Calculated properties

At the HSE06 level, the Zn–vacancy pair in diamond cubic silicon (No. 227) (total spin moment of 1 μB in the -1 charge state and 2 μB in the -2 charge state, with a metastable structure in the -2 charge state) (remark: it has rearranged away from the named sites; the spin is unsure; such values missed their lab check) shows a PL band width W(0 K) for electron capture by the -1 state of 0.07 eV and a FWHM at 0 K of the luminescence from hole capture by a centre of charge -2 of 0.06 eV.
According to r2SCAN, RhGa3 (No. 63) (r2SCAN-relaxed structure, a < c < b) has a ρλ along the a axis at constant λ of 20.8 ×10⁻¹⁶ Ω m², a resistivity–mean free path product for transport along b, constant-λ approximation of 14.5 ×10⁻¹⁶ Ω m², a ρ₀λ product along c (constant mean free path approximation) of 14.2 ×10⁻¹⁶ Ω m² and a resistivity-mean free path product ρλ in the constant-λ approximation (from the orientationally averaged conductivity) of 16.0 ×10⁻¹⁶ Ω m².
According to PBEsol ΔSCF on r2SCAN+rVV10 geometries, a C atom (in C8H18N2W; bonded to N and 3 C; one of 2 alike) of the adsorbed product of the step O-H* + O-W(NtBu)2(NMe2)* → (O)2W(NtBu)2* + HNMe2 (earlier: W(NtBu)2(NMe2)2 binds at O-H and loses NMe2 as HNMe2) on amorphous SiO2 with a surface OH density of 4.1 nm⁻² (coverage 0.69 × 10¹⁴ cm⁻²) (remark: not checked against measurements; one small patch, and a learned potential made the glass; the surface is metastable, as it has a lower form; the product may have lower forms) has a core-level C 1s binding-energy shift (relative to C bonded to N and 3 C in gaseous W(NtBu)2(NMe2)2) of -0.01 eV.
At the PBEsol + Boltzmann transport level, L10 TiGa (No. 123) (remark: the same calculation in r2SCAN missed its lab check) shows a phonon-limited electron mean free path at 295 K along the a axis, calculated as ρλ divided by the phonon-limited resistivity of 6.93 nm, a phonon-limited electron mean free path at 295 K along the c axis, calculated as ρλ divided by the phonon-limited resistivity of 4.40 nm, a current-weighted average electronic mean free path in the a direction at 295 K of 7.37 nm and an electron mean free path along [001], weighted by contribution to the current, at 295 K of 6.02 nm.